Simulation summary

trigonal AcZnSnH (P3m1) was studied in HSE06, where its theoretical least direct gap equals 1.17 eV, its theoretical band gap with spin-orbit coupling equals 0.50 eV and its theoretical least direct gap with spin-orbit coupling equals 0.97 eV.
Within r²SCAN+U, TlNiAtO6 (P312) is found to have a resistivity times mean free path along worst axis of 114 ×10⁻¹⁶ Ω m² and a spin polarisation of current of 26 %.
Within r2SCAN, monoclinic Pt<sub>2</sub>B (P2<sub>1</sub>/c) is found to have a colour CIELAB (L*) of 79, a colour CIELAB (a*) of 1, a colour CIELAB (b*) of 9 and a colour CIELAB (C*) of 9.
orthorhombic NbV<sub>6</sub>W (Amm2) was studied in r2SCAN, where its volume equals 14 Å³ per atom.
Within r2SCAN, monoclinic Pd<sub>2</sub>Ag<sub>8</sub>Au (C2/m) is found to have a mean Bader charge (Pd) of -0.20 e, a mean Bader charge (Ag) of 0.09 e and a mean Bader charge (Au) of -0.34 e.
monoclinic AgAsO<sub>4</sub> (C2/c) was studied in r2SCAN, where its bulk modulus equals 28 GPa.
tetragonal Nb<sub>2</sub>Ge (I4/mmm) was studied in r2SCAN, where its mean Bader charge (Nb) equals 0.69 e and its mean Bader charge (Ge) equals -1.39 e.
Within r2SCAN, the 99Ru nuclear gamma resonance (NGR) spectrum of cubic MnCoRuGe (F-43m) is found to have an isomer shift against Ru metal (Ru) of -0.34 mm/s, a quadrupole coupling (Ru) of 0.21 mm/s, a field gradient Vzz (Ru) of 2.69 ×10²¹ V/m² and a field gradient's asymmetry (Ru) of 0.00.
Within r2SCAN, tetragonal Co<sub>2</sub>GaGe (P4/mmm) is found to have a colour CIELAB (L*) of 76, a colour CIELAB (a*) of -2, a colour CIELAB (b*) of 2 and a colour CIELAB (C*) of 3.
Within r2SCAN, hexagonal Sc<sub>5</sub>Zr (P-62m) is found to have a field gradient Vzz (Zr) of 4.01 ×10²¹ V/m², a field gradient's asymmetry (Zr) of 0.00, a quadrupole coupling size (Zr) of 17.1 MHz and a highest NQR line (Zr) of 5.12 MHz.
Within r2SCAN, trigonal Ni<sub>2</sub>Zn (P-3m1) is found to have a unscreened plasma energy of free electrons of 3.42 eV, a least unscreened plasma energy over polarisations of 3.36 eV, a lowest plasmon of 14.41 eV, a plasmonic quality −ε1/ε2 at 633 nm of 0.43, a sunlight absorbed by an opaque piece of 37 % and a daylight through a 10 nm film of 27 %.
Within r²SCAN+rVV10, tetragonal Rb<sub>2</sub>TlTaSe<sub>4</sub> (I-42m) is found to have an electrons per atom (filled shells, Rb 4p) of 6.0, a band centre from the valence band top (filled shells, Rb 4p) of -10.33 eV, an electrons per atom (filled shells, Tl 6s) of 1.9, a band centre from the valence band top (filled shells, Tl 6s) of -3.90 eV, an electrons per atom (filled shells, Tl 6p) of 1.0 and an electrons per atom (filled shells, Ta 5d) of 3.7.
monoclinic La<sub>6</sub>P<sub>5</sub>Te (C2/m) was studied in r²SCAN+rVV10 (remark: metallic, and in good metals electrons carry most of the heat), where its bulk over shear modulus equals 1.67, its longitudinal sound speed equals 5.01 km/s, its transverse sound speed equals 2.89 km/s, its mean sound speed equals 3.21 km/s, its Debye temperature equals 313 K and its minimum lattice thermal conductivity equals 0.64 W/(m K).
Within r²SCAN+rVV10, PdC4N2H6Br2 (P21/c) is found to have an energy of formation of -0.1 eV per atom.
monoclinic K<sub>2</sub>Pt(CN)<sub>4</sub>Br<sub>2</sub> (P2<sub>1</sub>/c) was studied in r2SCAN, where its mean electron mass equals 1.90 electron masses.
orthorhombic WRh<sub>5</sub> (Amm2) was studied in r2SCAN, where its volume equals 14 Å³ per atom.
Within r2SCAN, monoclinic SnIrSe (P2<sub>1</sub>/c) is found to have a distance to the next valence band of 0.41 eV.
Li2TlSbCl6 (R-3) was studied in r²SCAN shifted to the HSE06 gap with spin–orbit coupling, where its refractive index at long wavelengths equals 1.95, its electronic permittivity equals 3.80, its refractive index at 589 nm equals 2.04, its birefringence at long wavelengths equals 0.022, its birefringence at 589 nm equals 0.031 and its Abbe number equals 13.
Within r2SCAN, monoclinic NbPt<sub>8</sub>Al<sub>2</sub> (C2/m) is found to have a states at Fermi level with spin-orbit coupling of 0.62 per eV per atom and a cohesive energy with spin-orbit coupling of 5.66 eV/atom.
Within r2SCAN, orthorhombic Mg<sub>8</sub>Ag<sub>2</sub>Al (Imm2) is found to have a unscreened plasma energy of free electrons of 5.51 eV, a least unscreened plasma energy over polarisations of 4.98 eV, a lowest plasmon of 10.72 eV, a plasmonic quality −ε1/ε2 at 633 nm of 1.4, a sunlight absorbed by an opaque piece of 20 % and a daylight through a 10 nm film of 17 %.
trigonal Ca<sub>3</sub>Mn<sub>2</sub>Cu<sub>2</sub>Sb<sub>4</sub> (P-3m1) was studied in r2SCAN, where its sizes of spin moments (with spin-orbit coupling, Mn) equals 4.21 μB.
orthorhombic Y<sub>3</sub>Pd<sub>3</sub>Zn<sub>8</sub> (Immm) was studied in r2SCAN, where its interband ε2 (3 eV) equals 7.5 and its interband ε2 (5 eV) equals 6.8.
Within r²SCAN+rVV10, orthorhombic CsBa<sub>2</sub>At<sub>5</sub> (Immm) is found to have an electrons per atom (filled shells, Cs 5p) of 6.0, a band centre from the valence band top (filled shells, Cs 5p) of -8.29 eV, an electrons per atom (filled shells, Ba 5p) of 6.0, a band centre from the valence band top (filled shells, Ba 5p) of -12.65 eV, an electrons per atom (filled shells, At 6p) of 5.7 and a band centre from the valence band top (filled shells, At 6p) of -1.43 eV.
Within r²SCAN+rVV10 shifted to the HSE06 gap, SnHgK2Te4 (I-42m) is found to have a theoretical onset above band gap of 0.51 eV, an onset of direct absorption at 10 per μm of 2.05 eV, a direct absorption at 589 nm of 11 per μm and an efficiency of an ideal solar cell 0.5 μm thick by direct absorption of 20.2 %.
triclinic C<sub>9</sub>H<sub>10</sub>HoN<sub>3</sub>O<sub>9</sub> (P-1) was studied in r²SCAN+rVV10, where its mean electron mass equals 9.20 electron masses.
orthorhombic GdTaO<sub>4</sub> (Cmc2<sub>1</sub>) was studied in r2SCAN, where its gap slope with pressure equals 13.5 meV/GPa, its theoretical gap slope with log volume equals -1.39 eV, its theoretical least direct gap slope with log volume equals 1.53 eV, its log moment slope with log volume equals 0.01 and its hydrostatic bulk modulus equals 103 GPa.
Within r²SCAN+rVV10, TiRbPo2 (C2/c) is found to have a mean electron mass of 1.60 electron masses.
cubic TaFeRu<sub>2</sub> (Fm-3m) was studied in r2SCAN, where its site moments (Ta) equals -0.03 μB, its site moments (Fe) equals 3.48 μB and its site moments (Ru) equals 0.70 μB.
hexagonal Ba<sub>3</sub>In<sub>2</sub>Ga<sub>3</sub> (P6<sub>3</sub>/mmc) was studied in r2SCAN, where its mean Bader charge (Ba) equals 1.12 e, its mean Bader charge (In) equals -0.75 e and its mean Bader charge (Ga) equals -0.62 e.
tetragonal CaHfIr<sub>2</sub> (P4/mmm) was studied in r2SCAN, where its states at the Fermi level equals 0.29 per eV per atom.
Within r²SCAN+U, monoclinic Sr<sub>6</sub>FeRu<sub>2</sub>O<sub>12</sub> (C2/m) is found to have a volume of 14 Å³ per atom.
Y2NiGe (P21/m) was studied in r2SCAN, where its resistivity times mean free path along worst axis equals 154 ×10⁻¹⁶ Ω m².